Simulation summary

We ran DFT (r2SCAN) on Re2Bi2O9 [I4/mmm] and found that its misfit strain for the best symmetry-preserving match to cubic LaAlO3(001) is 0.90 %, its minimum matching area on cubic LaAlO3(001) (misfit ≤ 2%) is 14 Å², its lattice-mismatch strain on (001)-oriented cubic LaAlO3 for the best simple match that retains its symmetry is 0.90 % and its in-plane strain ε at the best simple match to a cubic LaAlO3(001) substrate is 0.9 %. We ran DFT (r2SCAN) on ReBi2O6 [I4/mmm] and found that its misfit strain for the best symmetry-preserving match to cubic LaAlO3(001) is 0.50 %, its minimum matching area on cubic LaAlO3(001) (misfit ≤ 2%) is 14 Å², its lattice-mismatch strain on (001)-oriented cubic LaAlO3 for the best simple match that retains its symmetry is 0.50 % and its in-plane strain ε at the best simple match to a cubic LaAlO3(001) substrate is 0.5 %.